DFT results

1. CrCuNi$_2$ (space group F222): PBEsol+DMFT long-time d-shell moment in the paramagnet (maximum over sites) 3.152 μB, largest equal-time local magnetic moment of any d shell 3.506 μB
2. MnRh$_7$ (space group Fm$\bar{3}$m): PBEsol+DMFT long-time d-shell moment in the paramagnet (maximum over sites) 3.403 μB, largest equal-time local magnetic moment of any d shell 3.599 μB
3. Mn2CoAl (space group F-43m), +1.5% biaxial strain in the (110) plane: PBEsol+DMFT long-time d-shell moment in the paramagnet (maximum over sites) 3.248 μB, largest equal-time local magnetic moment of any d shell 3.482 μB
4. TaCrPt6 (space group P-6m2): PBEsol+DMFT long-time d-shell moment in the paramagnet (maximum over sites) 3.750 μB, largest equal-time local magnetic moment of any d shell 3.948 μB
5. CoAlGe (space group Imma): PBEsol+DMFT long-time d-shell moment in the paramagnet (maximum over sites) 0.125 μB, largest equal-time local magnetic moment of any d shell 1.329 μB, quasiparticle mass enhancement factor m*/m$_b$ 1.214
6. Y$_2$Fe$_3$RuGe$_4$ (space group C222): PBEsol+DMFT long-time d-shell moment in the paramagnet (maximum over sites) 0.730 μB, largest equal-time local magnetic moment of any d shell 1.869 μB, quasiparticle mass enhancement factor m*/m$_b$ 1.598
7. MnSi (space group Pm$\bar{3}$m): PBEsol+DMFT long-time d-shell moment in the paramagnet (maximum over sites) 0.383 μB, largest equal-time local magnetic moment of any d shell 1.850 μB, quasiparticle mass enhancement factor m*/m$_b$ 1.432
8. full-Heusler TiFe$_2$Si: PBEsol+DMFT long-time d-shell moment in the paramagnet (maximum over sites) 0.034 μB, largest equal-time local magnetic moment of any d shell 1.594 μB
9. FeAu$_9$Zn$_2$ (space group P4/mmm): PBEsol+DMFT long-time d-shell moment in the paramagnet (maximum over sites) 2.800 μB, largest equal-time local magnetic moment of any d shell 2.869 μB
10. Ni$_2$P (space group I4/mcm): PBEsol+DMFT long-time d-shell moment in the paramagnet (maximum over sites) 0.062 μB, largest equal-time local magnetic moment of any d shell 0.981 μB, quasiparticle mass enhancement factor m*/m$_b$ 1.265
11. LaNi$_2$Al$_5$ (space group Immm): PBEsol+DMFT long-time d-shell moment in the paramagnet (maximum over sites) 0.018 μB, largest equal-time local magnetic moment of any d shell 0.943 μB, quasiparticle mass enhancement factor m*/m$_b$ 1.061
12. W5Co (space group Cmmm), -0.75% uniaxial strain along [100]: PBEsol+DMFT long-time d-shell moment in the paramagnet (maximum over sites) 1.015 μB, largest equal-time local magnetic moment of any d shell 1.658 μB, quasiparticle mass enhancement factor m*/m$_b$ 2.083
13. Co2NiAl (space group P4/mmm): PBEsol+DMFT long-time d-shell moment in the paramagnet (maximum over sites) 0.829 μB, largest equal-time local magnetic moment of any d shell 1.580 μB, quasiparticle mass enhancement factor m*/m$_b$ 2.270
14. V$_3$S$_3$Se$_2$Te (space group P3m1): PBEsol+DMFT long-time d-shell moment in the paramagnet (maximum over sites) 0.653 μB, largest equal-time local magnetic moment of any d shell 1.919 μB, quasiparticle mass enhancement factor m*/m$_b$ 1.584
15. Fe$_3$Pb$_2$ (space group R$\bar{3}$m), at the lattice parameters of Fe$_3$Sn$_2$: PBEsol+DMFT long-time d-shell moment in the paramagnet (maximum over sites) 1.584 μB, largest equal-time local magnetic moment of any d shell 2.215 μB, quasiparticle mass enhancement factor m*/m$_b$ 3.945
16. FeCo$_2$B (space group Pnma), +2.4% (010) biaxial strain: PBEsol+DMFT long-time d-shell moment in the paramagnet (maximum over sites) 2.098 μB, largest equal-time local magnetic moment of any d shell 2.501 μB